Si (Fd-3m), interstitial Ta at the Lomer edge dislocation, Burgers vector 1/2⟨110⟩, line along ⟨110⟩, glide plane (001), core structure: 5/7 ring, one defect per 15.4 Å of line | HSE06 on r2SCAN geometries (remark: the same calculation in r2SCAN missed its lab check; the crystal between the cell's cores is strongly sheared) | binding energy to the dislocation (positive if they attract, Fermi level 0.23 eV above the valence band): 0.94 eV | binding energy to the dislocation (positive if they attract, Fermi level 0.93 eV above the valence band): 1.82 eV